We ran DFT-HSE06 on an Al-on-Si substitution (next to 1 Ge, 4 Mo, 4 Si and 1 W) in W2MoGe3Si3 (Fmm2, orthorhombic) (1 out of 12) and found that its electronic density of states near the Fermi level (within about 0.4 eV) is 0.150 states/eV per atom.
We ran N12 on a slab model of the (11-20) surface of Hf4InC2Sb (roughly 8 angstroms thick, using the ordered phase's crystallographic axes, outermost antimony atoms replaced by phosphorus) and found that its electronic density of states near the Fermi level (within about 0.2 eV) is 0.532 states/eV per atom.
When a (010)-oriented CrPtNi3 surface (C2/m, monoclinic) (t_film = 7.2 Å) is calculated with MACE-MPA-0 (machine-learned potential), the surface formation energy is 2.4 J/m^2.
When a 2D slab of Hf2TaS5Te (Cm, monoclinic) (2-layer-thick film) is calculated with r2SCAN+D3(BJ) (remark: doubtful), the vacuum work function is 4.9 eV.